Simulation summary

r2SCAN molecular dynamics predicts that the recoil ejection of SiF from the surface of Si(100)-(2×1), with one OH and one H on each dimer, and every OH on the same side of the row, then modified (OH replaced by F: 3.4 per nm²) (kick along the outward normal to the group SiF as a whole, which has 3 Si-Si bonds to the surface and whose Si lies 1.51 Å below the highest atom, 1.18 nm² cell at 0 K, one trajectory after a recoil of 8.666 eV) has a maximum retarding force on the recoiling SiF fragment of 4.66 eV/Å, an upward displacement of the SiF at maximum restoring force of 1.19 Å, a θ of ejected SiF (from the normal, on clearing the surface) of 44 °, a parallel kinetic energy E∥ of SiF on clearing the surface of 0.55 eV, a kinetic part of the SiF rovibrational energy at escape of 0.06 eV and a kinetic energy in the slab upon escape of the SiF species of 0.73 eV.